First-principles data

DFT-r2SCAN gives BaMg (Imma) an imaginary part of the dielectric constant due to interband transitions at 0.5 eV of 46, an imaginary part of the dielectric constant due to interband transitions at 0.75 eV of 36, an imaginary part of the dielectric constant due to interband transitions at 1 eV of 26, an imaginary part of the dielectric constant due to interband transitions at 1.25 eV of 16, an imaginary part of the dielectric constant due to interband transitions at 1.5 eV of 13 and an imaginary part of the dielectric constant due to interband transitions at 2 eV of 11.
r²SCAN+rVV10 predicts that Ag2Sb3Sr3 (Cmcm) has an imaginary part of the dielectric constant due to interband transitions at 3 eV of 15 and an imaginary part of the dielectric constant due to interband transitions at 5 eV of 6.2.
DFT-r2SCAN gives Sr2MgIr4Sb3 (P-4m2) an imaginary part of the dielectric constant due to interband transitions at 3 eV of 9.1 and an imaginary part of the dielectric constant due to interband transitions at 5 eV of 5.7.
r²SCAN+rVV10 gives BiLaY (I4/mmm) an imaginary part of the dielectric constant due to interband transitions at 0.5 eV of 52, an imaginary part of the dielectric constant due to interband transitions at 0.75 eV of 26, an imaginary part of the dielectric constant due to interband transitions at 1 eV of 24, an imaginary part of the dielectric constant due to interband transitions at 1.25 eV of 16, an imaginary part of the dielectric constant due to interband transitions at 1.5 eV of 12 and an imaginary part of the dielectric constant due to interband transitions at 2 eV of 13.